With ωB97M-V//ωB97X-D3(BJ), we obtain for the gas-phase dissociative electron attachment e⁻ + Sn(allyl)Me3 → Sn(allyl)Me2 + CH3⁻ (remark: not checked against measurements) a minimum energy thermochemically required for the reaction at 0 K of 2.90 eV.
Calculations on Pca2₁ HfO2 with 3.12% Mg on cation sites, compensated by vacancies on 1.56% of O sites (film orientation (111), biaxial strain -3%, one Hf31MgO63 SQS, switching path: uniform, via tetragonal) with r2SCAN+rVV10 yield a mean displacement of the anion sublattice relative to the cation sublattice of 0.566 Å and an effective anion charge averaged over the switching path of -1.96 e.
With TASK on r2SCAN geometries, we obtain for heavily silicon-doped SnO2 (P42/mnm) with 3.12% tin-site substitution (8.6×10²⁰ cm⁻³) (neutral dopants in a periodic supercell, undoped r2SCAN lattice parameters, without SOC) (remark: not checked against measurements) a CB group velocity divided by that of the pristine host, corrected for supercell folding and taken at the level one electron per impurity atom would reach of 0.99, a Bloch spectral weight of the unfolded CB where EF would lie if each dopant donated one electron of 98 %, a contribution of silicon orbitals to the conduction band at the hypothetical Fermi surface for one electron per dopant of 0.6 % and a wavefunction weight of the undoped conduction band on the replaced atom, at the nominal Fermi level for one electron per impurity atom of 1.7 %.
Calculations on the reaction SiH2Cl2(g) → SiHCl2* + H* (dissociative adsorption) at the two atoms of one dimer (bare Si and bare Si) on clean Si0.75Ge0.25(001) 2x1 (surface cell area 2.41 nm²) with r2SCAN+rVV10 (remark: one random arrangement of the alloy) yield a new Si-Si bond length in the product of 2.32 Å and a d_H-Si (new bond, final state) of 1.49 Å.
Calculations on Y(Al)–H(i) in α-Al2O3 (C3-symmetric defect with net charge -1) with DFT-r2SCAN yield a d(H–Al) at the defect of 1.596 Å and a net spin magnetic moment of 0 Bohr magnetons.
With ωB97X-D3(BJ), we obtain for gaseous ScH(NHMe)2⁻ (doublet, anion of: hydridobis(methylamido)scandium) a Sc partial atomic charge (Hirshfeld) of 0.00 e, a Hirshfeld (stockholder) charge of the terminal H directly attached to the central Sc of -0.29 e, a Hirshfeld charge on each methylamido ligand of -0.36 e, an integrated spin density on the Sc atom (Hirshfeld partitioning) of 0.93, a Hirshfeld spin population on the terminal H atom bonded to the central Sc of 0.01 and a Hirshfeld spin population on each methylamido ligand of 0.04.
With DFT-PBEsol, we obtain for a 4-atom Ni cluster on θ-TaN(0001), with a full layer of NH in the places of the next N (lowest flat-lying form) (remark: a lower flat form between the capping groups may have been missed; the flat form may be barely stable, or a saddle; an idealized termination) a shortest intracluster Ni–Ni distance of 2.14 Å, a d_min(H_surf) of 2.09 Å, a cluster net charge from Bader analysis of -0.24 e, a net Hirshfeld spin moment of the cluster of 5.2 Bohr magnetons and an adhesion energy relative to the free cluster frozen in its supported geometry (positive = bound) of 0.92 eV.
Calculations on C(W) in 2H-WS2 with DD-RSH-CAM yield a maximum stable charge state of 0.00 e and a lowest value of q among the stable charge states of -2 e.
With DFT-HSE06, we obtain for N on O's site in amorphous In-Ga-Zn oxide (In:Ga:Zn = 2:1:1) (at an O site originally bonded to In at 2.10 Å, In at 2.17 Å, In at 2.19 Å, In at 2.38 Å, Fermi level at the conduction band minimum, against ½N2 and ½O2) (remark: a learned potential made the glass; not checked against measurements, and a related check on crystals missed; a single hole may be bound too weakly; one site in one model) an E_form, charge state 0 of 4.68 eV.
With B2GP-PLYP-D3(BJ)//ωB97X-D3(BJ), we obtain for the gas-phase dissociative ionization e⁻ + Ni(EtCp)2 → Ni(EtCp) + EtCp⁺ + 2 e⁻ (remark: not checked against measurements; a ground state's spin is unsure) a minimum energy thermochemically required for the reaction at 0 K of 10.89 eV.
Calculations on the etch step (*O)Si(CH3)3 + HF(g) + HF(g) → *OH + HF(g) + SiF(CH3)3(g) (HF breaking the last Si-O back bond, with a second HF as the proton's relay) on (101) surface of α-cristobalite SiO2 bearing 2.4 trimethylsiloxy and 2.4 OH groups per nm² (surface unit cell of 1.63 nm²) with ωB97M-V//r2SCAN+rVV10 with a CCSD(T) cluster correction (remark: not checked against measurements) yield a co-adsorption energy of both molecules before reaction (negative if bound) of -1.17 eV, a reaction energy ΔE = E(separated products) − E(separated reactants) of -0.28 eV, a ΔE_rxn (separated reactants → adsorbed products, before desorption) of -1.05 eV and a co-desorption energy of the two gaseous products of 0.77 eV.
Calculations on InGaZnO4 (R3m) with Ca on 11.1% of the Zn sites (1.4×10²¹ cm⁻³) (crystal with Ga and Zn in separate layers, periodic array of neutral dopants, at the undoped r2SCAN lattice, no spin-orbit coupling) with LAK on r2SCAN geometries (remark: not checked against measurements) yield a CB group velocity divided by that of the pristine host, corrected for supercell folding and taken at the level one electron per impurity atom would reach of 0.99, a Bloch spectral weight of the unfolded CB where EF would lie if each dopant donated one electron of 97 %, a contribution of calcium orbitals to the conduction band at the hypothetical Fermi surface for one electron per dopant of 0.3 % and a wavefunction weight of the undoped conduction band on the replaced atom, at the nominal Fermi level for one electron per impurity atom of 0.9 %.
With optB88-vdW//rev-vdW-DF2, we obtain for the reaction Ni(CH2CHCH2)(Cp)* + H* → Ni(Cp)* + CH3CHCH2* on Si-terminated NiSi2(111) (remark: this method puts whole depositions too far uphill) a reaction energy relative to isolated adsorbed species, without coadsorbate interactions of -1.33 eV.
With RPBE//r2SCAN+rVV10, we obtain for the reaction AsH3(g) → AsH2* + H* (dissociative adsorption) at the two atoms of one dimer (bare Ge and bare Ge) on otherwise H-covered Si(001)-2×1 (2.36 nm² cell) (remark: r2SCAN+rVV10 missed its lab check on barriers) an activation energy with respect to the adsorbed reactant of 0.65 eV, a saddle-point energy relative to the separated reactants of 0.42 eV and a reverse barrier height Eb,rev of 1.74 eV.
Calculations on gaseous Ru(CO)(CNMe) (name: carbonyl(methyl isocyanide)ruthenium) with CCSD(T)//ωB97X-D3(BJ) (remark: not checked against measurements; a ground state's spin is unsure) yield an ionisation energy (vertical) of 6.85 eV, an adiabatic ionisation energy of 6.57 eV, a vertical first electron affinity of 0.58 eV and an AEA of 1.04 eV.
With PBE0-D4//rev-vdW-DF2, we obtain for the sublimation 1/2 Al2(C4H7O2)2(Et)4(s) → AlC8H17O2(g) (C4H7O2 has SMILES CC(=O)C(C)[O-]) (molecular solid with P-1 symmetry, 2-formula-unit primitive cell, idealized ordered version of a disordered crystal) (remark: the same calculation in rev-vdW-DF2 missed its lab check on differences between like compounds) a magnitude of the static lattice energy (vibrations neglected) of 136.0 kJ/mol and an enthalpy of sublimation at 298 K, estimated as the static sublimation energy minus 2RT of 131.0 kJ/mol.
With DFT-r2SCAN, we obtain for HfO2 in the polar orthorhombic Pca2_1 structure with Al replacing 6.25% and Ce replacing 3.12% of the cations, charge-balanced by vacancies on 1.56% of the O sites (cell relaxed to zero stress, single Hf29Al2CeO63 SQS, all units switched together via the tetragonal structure) (remark: the same calculation in r2SCAN+rVV10 missed its lab check; the tetragonal structure is distorted; real films switch at far lower fields) a forward-switching intrinsic Ec, from the steepest gradient of the energy–polarization path of 13.0 MV/cm and an ideal coercive field from the steepest point of the switching energy profile, backward of 9.6 MV/cm.
With DFT-HSE06, we obtain for Ca on C's site in C (Fd-3m) (charge -2) (remark: from a small supercell, whose images affect the defect strongly) an isotropic on-site force constant of Ca of 29.7 eV/Å².
Calculations on Gd(Y) in trigonal YOF with DFT-HSE06 (remark: this charge state isn't settled) yield a distance between Gd and its nearest neighbor O in the +3 charge state of 2.21 Å, a distance of the Gd atom from the lattice site, charge +3 of 0.22 Å, a distance between Gd and its nearest neighbor O in the +2 charge state of 2.22 Å, a distance of the Gd atom from the lattice site, charge +2 of 0.19 Å, a distance between Gd and its nearest neighbor O in the 0 charge state of 2.30 Å and a distance of the Gd atom from the lattice site, charge 0 of 0.01 Å.
With DFT-r2SCAN, we obtain for a Zn atom (bonded to 5 O at 1.99 to 2.25 Å) in amorphous oxide with a metal composition of In:Ga:Zn = 1:3:6 (pristine, quenched model 2) (remark: such values missed their lab check; a learned potential made the glass) a C_Q(⁶⁷Zn) of 13.6 MHz and a quadrupole asymmetry parameter η of 0.20.
With optB88-vdW//r2SCAN+rVV10, we obtain for the reaction PH2(tBu) → PH2* + tBu* (PH2(tBu) = (tert-butyl)phosphine) on bare Si(100) in the p(2×2) buckled-dimer reconstruction (1.18 nm² surface unit cell) (remark: not checked against measurements) a reaction energy from the separated reactants to the adsorbed products of -2.84 eV.
Calculations on *CH3CHOH → *CH2CHOH + *H over Co(0001) with harmonic transition-state theory on optB88-vdW//rev-vdW-DF2 (remark: the same calculation in rev-vdW-DF2 missed its lab check on barriers) yield a log₁₀ of the forward rate constant kf (s⁻¹) at 200 °C of 9.3, a log₁₀ of the forward rate constant kf (s⁻¹) at 300 °C of 10.0, a log₁₀ of the forward rate constant kf (s⁻¹) at 400 °C of 10.4 and a log10 of the reverse rate coefficient in s⁻¹ per surface site at 300 °C, for unit coverages of the reacting species of 6.9.
With r2SCAN ΔSCF, we obtain for Rh(Si) in β-Si3N4 (P63/m) (charge +1, atom: N with 2 Si at 1.75 to 1.76 Å and 1 Rh at 1.82 Å, 1.8 Å from the defect) (remark: such values missed their lab check) a N 1s BE shift due to initial-state effects, relative to the same lattice site in the pristine bulk of 2.31 eV.
With ωB97M-V//ωB97X-D3(BJ), we obtain for gaseous MnBr (name: manganese monobromide) an energy change of the cation on relaxation from the neutral geometry of -0.15 eV and an anion relaxation energy (E_relaxed − E_neutral geometry) of -0.08 eV.
With HSE06 on r2SCAN geometries, we obtain for an In atom (neighbours O at 2.09, 2.20, 2.25, 2.28 and 2.28 Å; nearest metal Ga at 3.07 Å; 2.06 Å from the defect) with the most spin in its sphere at an O vacancy (charge +1; the missing O was bonded to 3 In and 1 Zn; nearest metals In at 2.1 Å, Zn at 2.2 Å, In at 2.6 Å, In at 3.1 Å and In at 3.3 Å) in amorphous InGaZnO4 generated with a cooling rate of 3 K/ps (remark: a learned potential made the glass; it may ionize in a larger cell; this form is never the stable one in HSE06) a local s spin magnetization inside the PAW sphere of 0.104 electrons, a np↑ − np↓ within the atomic PAW sphere of 0.036 electrons and a d-orbital spin population in the atom's PAW sphere of 0.004 electrons.
Calculations on gaseous IrF5 with r2SCAN-D4//ωB97X-D3(BJ) (remark: a ground state's spin is unsure; strong spin-orbit coupling is left out) yield an energy of the quintet relative to the triplet of -8.6 kJ/mol.
Calculations on interstitial He at the antiphase boundary on (110) in InP (F-43m) (after sliding sideways from the ideal structure, charge 0) with HSE06 on r2SCAN geometries (remark: not checked against measurements) yield a minimum segregation energy over the fault sites (E_seg < 0 when bound) of 0.003 eV and a segregation energy at the lowest-energy site near the fault (negative = bound) of -0.043 eV.
Calculations on water attack on cluster-modeled GeO2 (Ge(OH)2F-OGe(OH)3) with Ge-O bond rupture in aqueous solution (extra explicit H2O: 3, medium: pure water, mechanism: associative) with ωB97M-V/SMD//B3LYP-D4 (remark: this method missed its lab check) yield an Eel(INT3, adduct) − Eel(separated reactants) of -58.1 kJ/mol, an electronic energy of the fourth transition structure (breaking of the Ge–O bond) measured from the reactants at infinite separation of -44.2 kJ/mol and a product complex (PC) electronic energy relative to infinitely separated reactants of -54.1 kJ/mol.
With r2SCAN+rVV10, we obtain for wurtzite AlN doped with 33.3% La on the cation sites ((0001) film, εxx = εyy = -3%, single SQS cell (Al32La16N48)) an average Bader charge per Al atom of 2.47 e, an average Bader charge per La atom of 1.78 e and an average Bader charge per N atom of -2.24 e.
Calculations on the gas-phase reaction cyclo[C(CH3)(SiH3)CHCHCHCH] → MeCp + SiH3 with optB88-vdW//PBE0-D3(BJ) yield an enthalpy of reaction at 298 K of 257.4 kJ/mol.
Calculations on the reaction [C4H9S]* + Mo(PhEt)2 → [C4H9S]Mo(PhEt)* + PhEt (Mo(PhEt)2 = bis(ethylbenzene)molybdenum) at a full inhibitor layer of butanethiol (bound by BuSH → C4H9S* + ½ H2; 5.6 per nm²), less one molecule per cell, on bare TiN(100) surface (10 Pa gas pressure, 1.78 nm² cell) with transition-state theory on rev-vdW-DF2//r2SCAN+rVV10 (remark: not checked against measurements; a structure isn't fully relaxed; from a constrained structure, not a true saddle; the reference layer relaxed to a lower form; with estimated vibrations) yield a base-10 logarithm of the reactive sticking coefficient, 250 °C of -35.4.
With r2SCAN+rVV10, we obtain for polar orthorhombic (Pca21) ZrO2 with Ti on 6.25% of the cation sites ((001) film at +3% biaxial strain, one quasi-random Zr30Ti2O64 cell) an average Bader charge per Ti atom of 2.35 e, an average Bader charge per Zr atom of 2.69 e and an average Bader charge per O atom of -1.33 e.